Calculated properties

At the rev-vdW-DF2 level, CCHCHCHCC on the (100) surface of iridium (remark: this method missed its lab check) shows a ΔE_form (ref. CH4(g) and H2(g)) of 5.50 eV.
At the optB88-vdW//rev-vdW-DF2 level, adsorbed CH3CH(CH3)NH on Al-terminated NiAl(100) (remark: the same calculation in rev-vdW-DF2 missed its lab check) shows an E_form (ref. CH4(g), NH3(g), H2(g)) of 0.01 eV.
According to HISS, near-interface V_O in a Hf0.5Zr0.5O2/SiO2/Si(001) heterostructure (0.1 Å into the amorphous Hf0.5Zr0.5O2 from interface 2, the first interface of SiO2 with Hf0.5Zr0.5O2, at a site bonded to 1 Si + 2 Zr, Fermi level at the VBM of Si, against O2 molecules) (remark: one site in one model; the defect moves or rebonds away from this site; includes a wider rearrangement of the stack; a lower state of another sort isn't counted; a lower structure may be missing; not checked against measurements) has a formation energy for a defect charge of +2 of 3.96 eV.
According to r2SCAN+rVV10//rev-vdW-DF2, CH2CH2OH* on CH2CHCH2-precovered Ru(0001), 2.9 CH2CHCH2 nm⁻² (1.02 nm² of surface per periodic cell) (remark: the same calculation in rev-vdW-DF2 missed its lab check on clean surfaces) has an E_form (ref. CH4(g), H2O(g), H2(g)) of 1.47 eV and a weakening of adsorption relative to the clean surface (positive if weaker) of 0.30 eV.
According to rev-vdW-DF2, AlH(N(CH3)3) adsorbed on Al-terminated D023-ZrAl3(110) (remark: this method missed its lab check) has an energy of formation from Al(s), CH4(g), NH3(g) and H2(g) of 1.50 eV.
At the HISS level, V_Si near the polar-face nitrided SiO2–4H-SiC interface (5.8 Å into the 4H-SiC from interface 1, the Si face, (0001), of 4H-SiC against nitrided SiO2, at a site bonded to 4 C, Fermi level at the VBM of 4H-SiC, against Si) (remark: one site in one model; the defect moves or rebonds away from this site; includes a wider rearrangement of the stack; not checked against measurements) shows a formation energy for a defect charge of +1 of 4.92 eV.
At the rev-vdW-DF2 level, Ir(CH2CHCH2) on IrSi(011) (axes b < a < c), Si termination, precovered with 2.5 Cl per nm² (1.57 nm² of surface per periodic cell) (remark: this method missed its lab check on clean surfaces) shows a formation energy E_f with respect to solid iridium and gaseous CH4 and H2 of 2.12 eV and a weakening of adsorption relative to the clean surface (positive if weaker) of -0.24 eV.
At the optB88-vdW//rev-vdW-DF2 level, CCHCHCHCHCC adsorbed on the Al/Cu-terminated (101) surface of θ-CuAl2 (remark: the same calculation in rev-vdW-DF2 missed its lab check) shows a ΔE_form (ref. CH4(g) and H2(g)) of 9.77 eV.